We ran DFT-PBEsol on a (111)-oriented film of Au (gold) (ca. 7 Å thick, outermost gold exchanged for palladium) (remark: doubtful) and found that its average DOS within approximately ±0.2 eV of the Fermi level is 1.445 states/eV per atom.